According to PET-MAD-S 1.6 (machine-learned potential), In1 Ru1 Sc1 Zr1 in No. 99 has a ΔE_f of -0.58 eV/atom.